DFT-PBE run on NbCrAs (#62) finished: computed bandgap = 0.00 eV
DFT (r2SCAN) run on Fe4Co3Ni (#166) finished: heat of formation = -0.10 eV per atom
DFT (r2SCAN) run on AgCu(NO2)2 (#12) finished: heat of formation = -0.19 eV per atom
LDA against the same mixture run on cubic double perovskite Ba2YTaO6, compare: mixture finished: LDA decomposition energy (compound minus competing-phase mixture) = -87 meV per atom
r²SCAN+rVV10 run on LiF·2H2O (#122) finished: D_calc = 1.51 g cm⁻³, decomposition energy (negative if stable) = 40 meV per atom, E_coh = 3.75 eV per atom
DFT-PBE run on TiMnCo (#74) finished: net spin moment = 0.00 μB/atom
DFT (r2SCAN) run on NaLaSe2 (#166) finished: ion-clamped dielectric constant (r²SCAN) = 5.37
DFT (r2SCAN) run on HgPdF4 (#140) finished: heat of formation = -1.50 eV per atom